According to PBEsol, Al2AgAuTi2 (P-6m2) has a DOS near E_F (about ±0.2 eV) of 0.918 states/eV per atom, a Hill shear modulus of 60.27 GPa, a Young's modulus E in the Hill approximation of 157.1 GPa, a single-crystal elastic constant C11 of 248.2 GPa, a single-crystal elastic constant C12 of 101.0 GPa and a single-crystal elastic constant C13 of 86.09 GPa.

According to vdW-DF-cx, titanium (P6/mmm) (remark: doubtful: the average over energy may be far from the value at the Fermi level itself, and can even change the other way) has a DOS near E_F (about ±0.2 eV) of 1.012 states/eV per atom.

According to SOGGA, RhRu (Pmmn) has a DOS near E_F (about ±0.2 eV) of 1.001 states/eV per atom and an average band velocity magnitude at E_F of 5.020 10⁵ m/s.

According to r²SCAN, Ga2InAsSb2 (P3m1) ((10-10) biaxial strain, ε = -3%) has a DOS near E_F (about ±0.2 eV) of 0.042 states/eV per atom, an E_strained − E_unstrained of 17.85 meV/atom and a mean in-plane stress (negative in compression) of -3.425 GPa.

According to TM, ScTi5 (P-62m) (on the lattice of ScZr5) has a DOS near E_F (about ±0.2 eV) of 1.515 states/eV per atom.

According to r2SCAN+SOC, Ir3Cr (Pm-3m) (+3% [111] uniaxial strain) has a DOS near E_F (about ±0.2 eV) of 0.711 states/eV per atom, a max. atomic spin moment m_s of 2.567 Bohr magnetons and a largest orbital moment magnitude on any atom of 0.086 Bohr magnetons.

At the HSE06 level, lutetium monotelluride (P4/nmm) shows a DOS near E_F (about ±0.2 eV) of 0.442 states/eV per atom and an average band velocity magnitude at E_F of 5.860 10⁵ m/s.

According to LDA+SOC, TaV2N3 (P4/mmm) has a DOS near E_F (about ±0.2 eV) of 0.778 states/eV per atom.

According to EV93, AgInTe2 (R3m) has a DOS near E_F (about ±0.2 eV) of 0.137 states/eV per atom.

At the PBEsol level, FeMn4 (I4/m) (remark: not the ground state; doubtful) shows a DOS near E_F (about ±0.2 eV) of 1.539 states/eV per atom, a Hill shear modulus of 152.0 GPa, a Young's modulus E in the Hill approximation of 392.5 GPa, a single-crystal elastic constant C11 of 483.1 GPa, a single-crystal elastic constant C12 of 208.0 GPa and a single-crystal elastic constant C13 of 247.6 GPa.

According to optPBE-vdW, RuVNb4 (P4/mmm) has a DOS near E_F (about ±0.2 eV) of 0.942 states/eV per atom.

According to PBEsol, Zn2Nb (I4/mmm) has a DOS near E_F (about ±0.2 eV) of 0.297 states/eV per atom, an average band velocity magnitude at E_F of 6.763 10⁵ m/s, a Hill shear modulus of 66.23 GPa, a Young's modulus E in the Hill approximation of 171.7 GPa, a ν_VRH of 0.296 and a polycrystalline P-wave velocity of 5.234 km s⁻¹.